Simulation summary

Calculations on ordered AlSb₀.₆As₀.₄ [C2] with PBEsol yield a lowest optical-branch frequency at the BZ center (negative for an imaginary mode) of 82.63 cm⁻¹, an orientationally averaged electronic relative permittivity ε_r,∞ of 11.27 and an orientationally averaged refractive index in the long-wavelength limit of 3.356.